Computed values

Calculations on Hf2Rh2Zn (Immm) with DFT-PBEsol yield a volume per atom of 17.1 Å^3/atom.
With DFT-HSE06, we obtain for TaMoCo5Pt (Amm2) a DOS within ~0.4 eV of E_F of 0.402 states/eV per atom, a spin polarisation of the electronic states near the Fermi level of -4.12 % and a max. atomic spin moment m_s of 1.724 Bohr magnetons.
With HSE06+D3, we obtain for Ga3Se2S (P3m1) a volume per atom of 24.1 Å^3/atom.
Calculations on V6W (R-3) (on the lattice of Ta6W) with DFT-PBEsol yield a DOS within ~0.2 eV of E_F of 2.073 states/eV per atom.
With optB88-vdW, we obtain for PdTe (P63mc) (remark: doubtful) a mean Fermi speed of 4.893 10⁵ m/s.
With LAK, we obtain for Pb2Ge3C (Cm) a DOS within ~0.2 eV of E_F of 0.111 states/eV per atom.
With optB88-vdW, we obtain for ruthenium monoboride (Immm) a volume per atom of 10.5 Å^3/atom.
With SG4, we obtain for ZrRu3Ge2Si2 (Pm) a calculated band gap of 0.00 eV.
Calculations on TiIr4Cu (F-43m) with DFT-PBEsol yield a crystal density of 15.88 g cm⁻³, an avg. NN distance r_NN of 2.677 angstrom, an a of 7.167 angstrom and a mean Ir-site bond distance (CN = 6) of 2.534 angstrom.
With MACE-MPA-0 (machine-learned potential), we obtain for MnPt5Sb (P4/mmm) an elastic constant C44 of 65.93 GPa, a Poisson's ratio (Hill) of 0.352, a longitudinal sound speed in the polycrystalline material of 4.118 km/s, an aggregate shear-wave velocity V_S of 1.966 km/s and a Debye temperature from elastic wave velocities of 255.5 K.
Calculations on TaSn2PtS8 (P3m1) with DFT-HSE06 (remark: doubtful: it includes the strain energy of another functional's geometry) yield an E_f of -0.55 eV per atom.
Measurements on unstrained Mn3Ge (D0_22, I4/mmm) find a saturation moment per atom of 0.23 μB (298 K, composition Mn3.4Ge). With LAK, we obtain for D019 Mn3Ge (+1.5% uniaxial strain along [0001]) a magnetization M of 2.71 μ_B/atom.